Calculated properties

orthorhombic UReB4 (uranium rhenium boride) [No. 65], (010) surface plane, 13.9 Å film; N12; average DOS within approximately ±0.2 eV of the Fermi level: 0.758 states/eV per atom
L12 TaRh3 [Pm-3m], (111) surface, 17.8 Å film; WC; average DOS within approximately ±0.2 eV of the Fermi level: 0.744 states/eV per atom
BaBi3 [Pm-3m], (111) surface, 5.8 Å film; HSE (remark: doubtful); average DOS within approximately ±0.2 eV of the Fermi level: 0.323 states/eV per atom
cubic MgRh2In intermetallic [No. 225], (110) surface plane, 6.6 Å film; r²SCAN (remark: doubtful); average DOS within approximately ±0.2 eV of the Fermi level: 0.615 states/eV per atom
MgFe6Ge4 (magnesium iron germanide), (0001)-oriented film, about 13 Å thick (on the ordered crystal's own axes); HSE; average DOS within approximately ±0.2 eV of the Fermi level: 0.305 states/eV per atom; spin polarisation near the Fermi level: -18.21 %; maximum local spin moment: 3.039 Bohr magnetons
monoclinic CoPt3Ni2 intermetallic [No. 12], (100) surface plane, 6.5 Å film; HSE; average DOS within approximately ±0.2 eV of the Fermi level: 0.283 states/eV per atom; spin polarisation near the Fermi level: 6.36 %; maximum local spin moment: 2.451 Bohr magnetons
monoclinic Sc2Ni6Si (scandium nickel silicide) [No. 12], (100) surface plane, 8.3 Å film; HSE; average DOS within approximately ±0.2 eV of the Fermi level: 0.438 states/eV per atom
Co2ZnGe [P4/mmm], (110) surface, 6.0 Å film; v2-sregTM; average DOS within approximately ±0.2 eV of the Fermi level: 0.907 states/eV per atom